{"formula": "BaMg₂AgIn", "sg": "I4mm, no. 107", "xc": "sX-LDA", "electronic density of states near the Fermi level (within about 0.4 eV) [states/eV per atom]": 0.643}
{"formula": "Au₇Cu₂", "sg": "P6̄2m, no. 189", "xc": "r2SCAN+rVV10", "remark": "doubtful", "electronic density of states near the Fermi level (within about 0.4 eV) [states/eV per atom]": 0.295}
{"formula": "Ag4SiCO6", "sg": "Pm", "xc": "PBEsol", "electronic density of states near the Fermi level (within about 0.4 eV) [states/eV per atom]": 0.119, "arithmetic mean of the Voigt and Reuss shear moduli [GPa]": 18.13, "E_Hill [GPa]": 50.53, "highest Gamma-point phonon wavenumber of the calculated cell [1/cm]": 1478, "Poisson's ratio νH in the Hill approximation": 0.394, "aggregate compressional wave velocity VP [km/s]": 4.038}
{"formula": "D022 NbAl3", "sg": "I4/mmm", "xc": "HSE06", "electronic density of states near the Fermi level (within about 0.4 eV) [states/eV per atom]": 0.130}
{"formula": "ZrTiTa₂Si₈", "sg": "Pmm2, no. 25", "xc": "r2SCAN+rVV10", "electronic density of states near the Fermi level (within about 0.4 eV) [states/eV per atom]": 0.373}
{"formula": "Y₆AlTe₂", "sg": "P6̄2m, no. 189", "case": "neutral native yttrium interstitial, 27 atoms/cell", "xc": "vdW-DF3-opt1", "electronic density of states near the Fermi level (within about 0.4 eV) [states/eV per atom]": 1.109}
{"formula": "Ta₂NbMoCo₈", "sg": "P3m1, no. 156", "case": "neutral tantalum-site vacancy (next to 12 Co, 1 Mo and 3 Nb), 36 atoms/cell", "xc": "PBEsol", "electronic density of states near the Fermi level (within about 0.4 eV) [states/eV per atom]": 1.431, "spin polarization ratio near the Fermi energy [%]": -6.65, "M_tot per cell [μB]": 9.861, "max. atomic spin moment ms [μB]": 0.656}
{"formula": "Y₄AsSe₃", "sg": "Cmmm, no. 65", "xc": "HSE06", "electronic density of states near the Fermi level (within about 0.4 eV) [states/eV per atom]": 0.375}
{"formula": "TaS₂", "sg": "R3̄m, no. 166", "xc": "rMS-RPBEl", "electronic density of states near the Fermi level (within about 0.4 eV) [states/eV per atom]": 0.456}
{"formula": "MgScPdNi", "sg": "F-43m", "case": "neutral Pd-on-Sc antisite, 32-atom cell", "xc": "HSE06", "electronic density of states near the Fermi level (within about 0.4 eV) [states/eV per atom]": 0.447}
{"formula": "MoAs₂", "sg": "C2/m, no. 12", "case": "silicon atom occupying a molybdenum lattice site, substituted fraction x = 1/12", "xc": "r2SCAN+SOC", "electronic density of states near the Fermi level (within about 0.4 eV) [states/eV per atom]": 0.386}
{"formula": "Mg2ScZn", "sg": "P4mm", "case": "Al substituting for Zn, 1 in 8", "xc": "HSE06", "electronic density of states near the Fermi level (within about 0.4 eV) [states/eV per atom]": 0.480}
{"formula": "PdCo₃SiGe₃", "sg": "Cm, no. 8", "xc": "optB88-vdW", "electronic density of states near the Fermi level (within about 0.4 eV) [states/eV per atom]": 0.590}
{"formula": "MoMn₂Ga", "sg": "P4/mmm, no. 123", "xc": "optB88-vdW", "electronic density of states near the Fermi level (within about 0.4 eV) [states/eV per atom]": 1.025, "spin polarization ratio near the Fermi energy [%]": -25.82, "max. atomic spin moment ms [μB]": 0.339}
{"formula": "Y₁₂SiGeTe₆Se₄", "sg": "C2/m, no. 12", "xc": "r²SCAN", "electronic density of states near the Fermi level (within about 0.4 eV) [states/eV per atom]": 0.393, "E_mix (ref. Y₆SiTe₃Se₂ and Y₆GeTe₃Se₂, both C2/m) [meV atom⁻¹]": -0.150}
{"formula": "YMn8Fe4", "sg": "Immm", "case": "Zn substituting for Mn (14-fold site), 1 in 16", "xc": "r²SCAN", "remark": "doubtful", "electronic density of states near the Fermi level (within about 0.4 eV) [states/eV per atom]": 0.798, "spin polarization ratio near the Fermi energy [%]": -28.94, "M_tot per cell [μB]": 46.92, "max. atomic spin moment ms [μB]": 3.945}
{"formula": "La₂Ir₄CuP₃", "sg": "P4̄m2, no. 115", "case": "calcium atom occupying a lanthanum lattice site, substituted fraction x = 1/6", "xc": "HSE06", "electronic density of states near the Fermi level (within about 0.4 eV) [states/eV per atom]": 0.223}
{"formula": "Ta₄W₃Ru", "sg": "Pmmm, no. 47", "case": "neutral nitrogen in an interstitial position, 32 atoms/cell", "xc": "r2SCAN+rVV10", "electronic density of states near the Fermi level (within about 0.4 eV) [states/eV per atom]": 0.467}
{"formula": "BaCaNi₂Si₂", "sg": "P4mm, no. 99", "case": "gold atom occupying a nickel lattice site, substituted fraction x = 1/8", "xc": "LDA", "electronic density of states near the Fermi level (within about 0.4 eV) [states/eV per atom]": 0.691}
{"formula": "ZrTi2Te6", "sg": "P-31m", "xc": "r2SCAN-L", "electronic density of states near the Fermi level (within about 0.4 eV) [states/eV per atom]": 0.464}
{"formula": "HfPt₇", "sg": "C2/m, no. 12", "case": "neutral hafnium-on-platinum antisite defect (next to 12 Pt), 32 atoms/cell", "xc": "HSE03", "electronic density of states near the Fermi level (within about 0.4 eV) [states/eV per atom]": 0.565}
{"formula": "Ag2SbTe2Se", "sg": "Cmc21", "xc": "HSE06", "electronic density of states near the Fermi level (within about 0.4 eV) [states/eV per atom]": 0.541}
{"formula": "MgMnPd₁₄", "sg": "P4/mmm, no. 123", "case": "neutral manganese-on-palladium antisite defect (site 1 of 5), 32 atoms/cell", "xc": "r²SCAN", "electronic density of states near the Fermi level (within about 0.4 eV) [states/eV per atom]": 0.915, "spin polarization ratio near the Fermi energy [%]": -15.68, "M_tot per cell [μB]": 18.68, "max. atomic spin moment ms [μB]": 4.308}
{"formula": "CrAg₈", "sg": "I4/mmm, no. 139", "case": "neutral silver-site vacancy (next to 11 Ag and 1 Cr), 27 atoms/cell", "xc": "mBEEF", "electronic density of states near the Fermi level (within about 0.4 eV) [states/eV per atom]": 0.280, "M_tot per cell [μB]": 13.92, "max. atomic spin moment ms [μB]": 4.141}